First-principles data

Calculations on CsKCdI₄ (P2₁/m) with r²SCAN+rVV10 yield a Cd–I nearest-neighbor distance of 2.77 Å, a K–I nearest-neighbor distance of 3.48 Å and a Cs–I nearest-neighbor distance of 3.73 Å.
Calculations on Ti₃MoGa (Cmcm) with r²SCAN yield a Ti–Mo nearest-neighbor distance of 2.69 Å and a Ti–Ga nearest-neighbor distance of 2.70 Å.
Calculations on Ni₄O(PO₄)₂ (P2₁/c) with r²SCAN+U yield a P–O nearest-neighbor distance of 1.52 Å and a Ni–O nearest-neighbor distance of 1.91 Å.
With r²SCAN+U+rVV10, we obtain for alpha-FeC₂O₄·2H₂O a H–O nearest-neighbor distance of 0.98 Å, a C–O nearest-neighbor distance of 1.25 Å and a Fe–O nearest-neighbor distance of 2.12 Å.